Computed values

| Crystal | Case | Theory | Theoretical energy gap [eV] |
|---|---|---|---|
| ZrSn₃S₈ | 2D form, biaxially strained in plane by -2.4% | r²SCAN | 1.08 |